Calculated properties

Crystal & Symmetry & Case & Method & Work function [eV] \\
\hline
intermetallic Y$_{3}$In & P6$_{3}$/mmc, no. 194 & (0001) surface plane & DFT-PBEsol & 3.53 \\
SrCu3Si2 & C2/m & (001) surface & DFT-r2SCAN & 1.99 \\
scandium cobalt phosphide (Sc$_{3}$Co$_{4}$P$_{4}$) & Immm, no. 71 & (0 0 1) surface plane & DFT-r2SCAN & 4.35 \\
Ti$_{3}$SbN & Cmcm, no. 63 & (1 3 1) surface plane & DFT-r2SCAN & 3.91 \\